Simulation summary

Formula  Space group  System  Method  Result
La2YRh4Ga3  P-4m2, #115  -  DFT (r2SCAN)  DOS at the Fermi level 0.64 per eV per atom
CaCuAgGa2  I-4m2  -  DFT (r2SCAN)  absorptive part of the interband relative permittivity at 0.5 eV 53; absorptive part of the interband relative permittivity at 0.75 eV 21; absorptive part of the interband relative permittivity at 1 eV 23; absorptive part of the interband relative permittivity at 1.25 eV 16; absorptive part of the interband relative permittivity at 1.5 eV 13; absorptive part of the interband relative permittivity at 2 eV 9.8
K2La2O(BO3)2  P21/c, #14  -  DFT (r2SCAN)  ΔHf -3.00 eV per atom
MoCr5  Cmmm, #65  -  DFT (r2SCAN)  worst-axis ρ0λ 43.1 ×10⁻¹⁶ Ω m²
(NH4)2Cd3(SO4)3(OH)2·2H2O  Cmc21, #36  -  r2SCAN+rVV10  electron band mass 0.56 mₑ
Nd2Te3  Pnma, #62  -  r2SCAN+rVV10  mean atoms-in-molecules (AIM) basin volume for Nd 21.2 Å³; mean atoms-in-molecules (AIM) basin volume for Te 40.0 Å³
Zr6NbZn  Fmmm  -  DFT (r2SCAN)  mean net atomic charge of Zr from Bader analysis 0.35 e; mean net atomic charge of Nb from Bader analysis -1.02 e; mean net atomic charge of Zn from Bader analysis -1.10 e
Y3In3TiS8  R-3m, #166  -  r2SCAN+rVV10  intensity reflection coefficient at 450 nm 29 %; intensity reflection coefficient at 550 nm 24 %; intensity reflection coefficient at 633 nm 24 %; intensity reflection coefficient at 650 nm 25 %
Ti2CoAs  P21/m, #11  -  DFT (r2SCAN)  As 4p PDOS per atom integrated over occupied states 4.0; DOS-weighted average of E − EF over occupied As 4p states -4.34 eV
ScInSn2  P4/mmm  119Sn Mössbauer spectrum  DFT (r2SCAN)  Sn Mössbauer shift δ (w.r.t. CaSnO3 or SnO2) 2.43 mm/s; quadrupolar splitting for Sn -1.33 mm/s; electric field gradient Vzz at Sn 15.8 ×10²¹ V/m²; electric field gradient asymmetry η at the tin nucleus 0.31
C36H36N2O3Zn  C2, #5  -  r2SCAN+rVV10  Zn NQCC (absolute value) 26.1 MHz; maximum zinc nuclear quadrupole resonance (NQR) frequency 7.81 MHz
K6YbI8  Fm-3m, #225  -  r2SCAN+rVV10  mean atoms-in-molecules (AIM) basin volume for K 22.9 Å³; mean atoms-in-molecules (AIM) basin volume for Yb 18.5 Å³; mean atoms-in-molecules (AIM) basin volume for I 59.0 Å³
Mg6RhPd5  Cmmm  -  DFT (r2SCAN)  elastic constant C11 176 GPa; elastic constant C12 46.6 GPa; elastic constant C13 102 GPa; elastic constant C22 175 GPa; elastic constant C23 103 GPa; elastic constant C33 122 GPa
K4CdV5O15Cl  P4, #75  -  hybrid DFT (HSE06)  calculated bandgap 3.54 eV
Zn2InAl2  I4/mmm, #139  -  DFT (r2SCAN)  energy width ΔE of the hyperbolic window 0.00 eV; average interband ε₂ between 800 and 2500 nm 64
Mg4Rh7As6  Im-3m, #229  -  DFT (r2SCAN)  electric field gradient Vzz at Mg 2.66 ×10²¹ V/m²; electric field gradient asymmetry η at the magnesium nucleus 0.00; Mg NQCC (absolute value) 12.8 MHz; maximum magnesium nuclear quadrupole resonance (NQR) frequency 3.84 MHz; electric field gradient Vzz at As -1.73 ×10²¹ V/m²; electric field gradient asymmetry η at the arsenic nucleus 0.00
KPbNpCl6  P-31c  -  r2SCAN+rVV10  magnetization M 0.00 Bohr magnetons per atom
Ca3GeBr8  R-3m, #166  -  r2SCAN+rVV10  mn* parallel to the (001) plane 0.55 mₑ; electron effective mass along c 1.6 mₑ
PbNb(PO4)2  C2/m, #12  -  r2SCAN shifted to the HSE06 gap  long-wavelength index of refraction 1.85; electronic dielectric constant 3.42; optical constant n at 589 nm 1.90; birefringence Δn at long wavelengths 0.078; Δn at 589 nm 0.077; threshold energy for direct absorption of 1 per micrometer 2.90 eV
BaAgZnBi2  I-4m2, #119  -  r2SCAN+rVV10  volume per atom 28.9 Å³ per atom
ZrNiGa2  I4mm, #107  -  DFT (r2SCAN)  Ga 4p PDOS per atom integrated over occupied states 2.3; DOS-weighted average of E − EF over occupied Ga 4p states -3.76 eV
HfCo6Al5  Cmmm  -  DFT (r2SCAN)  DOS at the Fermi level 0.24 per eV per atom
Ba2Ag7Ga2  C2/m, #12  -  DFT (r2SCAN)  Ga NQCC (absolute value) 16.8 MHz; maximum gallium nuclear quadrupole resonance (NQR) frequency 8.76 MHz
Na3Pt10Si5  R32  -  DFT (r2SCAN)  Pt 5d PDOS per atom integrated over occupied states 9.1; DOS-weighted average of E − EF over occupied Pt 5d states -3.50 eV; Si 3p PDOS per atom integrated over occupied states 2.9; DOS-weighted average of E − EF over occupied Si 3p states -4.63 eV
Cs6BrCl5  C2/m, #12  -  r2SCAN + spin-orbit coupling  valence-band spin-splitting energy 0.00 meV; valence-band spin-splitting constant 0.00 eV Å; conduction band spin-splitting energy 0.00 meV; spin-splitting parameter α of the conduction band 0.00 eV Å
Y4RuPd  C2/c, #15  -  DFT (r2SCAN)  Y 4d PDOS per atom integrated over occupied states 2.0; DOS-weighted average of E − EF over occupied Y 4d states -1.75 eV; Ru 4d PDOS per atom integrated over occupied states 7.5; DOS-weighted average of E − EF over occupied Ru 4d states -2.20 eV; Pd 4d PDOS per atom integrated over occupied states 9.3; DOS-weighted average of E − EF over occupied Pd 4d states -3.43 eV
Mg5ZnIn6  Immm, #71  -  DFT (r2SCAN)  Drude plasma frequency 8.26 eV; Fermi velocity vF (rms) 12.7 ×10⁵ m/s; figure of merit ρ0λ 9.59 ×10⁻¹⁶ Ω m²; minimum plasma energy ħω_p 7.65 eV; highest plasma frequency ωp in any direction 8.58 eV; ρ × λ (best axis) 8.97 ×10⁻¹⁶ Ω m²
Mn3Fe2Nb(PO4)6  P1, #1  -  r2SCAN+U  electron density-of-states effective mass 2.1 mₑ; NC (300 K) 7.4e+19 cm^-3; E(next same-spin CB) − E(lowest CB) 0.36 eV; mh* (DOS) 20 mₑ; valence band effective density of states Nv at 300 K 2.2e+21 cm^-3; energy separation to the next valence band of the same spin 0.35 eV
Ni3Sn2As2  R-3m, #166  -  DFT (r2SCAN)  ΔHf -0.14 eV per atom
Rb2LiAlP2  Ibam, #72  -  r2SCAN+rVV10 shifted to the HSE06 gap  RI at 589 nm (along a) 2.62; refractive index for 589 nm light polarised parallel to the b-axis 2.59; c-axis refractive index at 589 nm 2.70
VNiAu  I4mm, #107  -  DFT (r2SCAN)  density of states at the Fermi energy including spin-orbit interaction 0.45 per eV per atom
Am2GeMoO8  I-4, #82  -  DFT (r2SCAN)  Js 0.91 T